First-principles data

## HfO₄Zr (P2₁), +2.4% biaxial strain in the (001) plane, other dimensions held
HSE06@PBE results
calculated lowest direct band-gap energy E_dir: 6.151 eV